Calculated properties

- Sc2Ni3MnGe4 in P-4m2: r²SCAN density of states within about 0.2 eV of the Fermi level 0.457 states/eV per atom, spin polarisation near the Fermi level 12.99 %, largest spin moment on one atom 3.472 μB
- FePtNi4 in Cmmm, +4.5% (100) biaxial strain: OFR2 density of states within about 0.2 eV of the Fermi level 0.989 states/eV per atom, spin polarisation near the Fermi level -66.33 %, largest spin moment on one atom 3.058 μB
- NbSe in P4/nmm: vdW-DF3-opt2 density of states within about 0.2 eV of the Fermi level 0.955 states/eV per atom
- Ni5Co2Sn in I4/mmm: GGA-PBEsol density of states within about 0.2 eV of the Fermi level 1.016 states/eV per atom, spin polarisation near the Fermi level -50.95 %, largest spin moment on one atom 1.717 μB
- ScLi4Sn in F-43m: WC density of states within about 0.2 eV of the Fermi level 0.843 states/eV per atom
- SnS in Pm-3m: rSCAN density of states within about 0.2 eV of the Fermi level 0.470 states/eV per atom, mean Fermi velocity 5.813 10⁵ m/s
- WIr7 in Fm-3m: LDA density of states within about 0.2 eV of the Fermi level 0.661 states/eV per atom
- Ca4Mn3Zn in Pmm2: AM05 density of states within about 0.2 eV of the Fermi level 1.005 states/eV per atom, spin polarisation near the Fermi level -47.04 %, largest spin moment on one atom 3.730 μB
- ZrNbPt2Pd4 in P4/mmm: HSE density of states within about 0.2 eV of the Fermi level 0.406 states/eV per atom
- D022 NbAl3 in I4/mmm: WC density of states within about 0.2 eV of the Fermi level 0.157 states/eV per atom, mean Fermi velocity 2.942 10⁵ m/s
- WPd7 in I4/mmm, P = 3 GPa: TM density of states within about 0.2 eV of the Fermi level 0.734 states/eV per atom
- Mo2TiS2Se4 in P-3m1: r2SCAN+rVV10 density of states within about 0.2 eV of the Fermi level 0.376 states/eV per atom
- Co3Sn4 in R-3m: r²SCAN density of states within about 0.2 eV of the Fermi level 0.308 states/eV per atom, spin polarisation near the Fermi level 21.39 %, shear modulus (Hill average) 34.57 GPa, Young's modulus (Hill average) 94.40 GPa, elastic constant C11 157.7 GPa, elastic constant C12 93.90 GPa
- Pb4SiGe3 in R3m: LDA density of states within about 0.2 eV of the Fermi level 0.387 states/eV per atom
- Ag2CdPbO4 in P2/m, with the lattice vectors of Na2CdPbO4: r²SCAN density of states within about 0.2 eV of the Fermi level 0.260 states/eV per atom
- Y4Ir3Au in P4/mmm, P = 3 GPa: rSCAN (remark: doubtful) density of states within about 0.2 eV of the Fermi level 0.382 states/eV per atom